Computed values

The reaction O-AlEt2* + O3 → O-AlEt(OOOEt)* (oxidant's insertion; following O-H* + AlEt3 → O-AlEt2* + C2H6; the grafted Al is bonded to one O and one OH of the surface) on α-cristobalite SiO₂(101) terminated by 4.9 non-geminal single silanol groups per nm² (surface cell area 1.63 nm²) was studied in rev-vdW-DF2//r²SCAN+rVV10 (remark: not checked against measurements; a barrierless path may exist; a lower path may exist; a spin crossing wasn't calculated; an electron probably moves on adsorption; its electronic state is in doubt; one determinant describes ozone poorly; the surface has already gained unpaired spins), where its energy barrier measured from the adsorbed state equals 0.20 eV.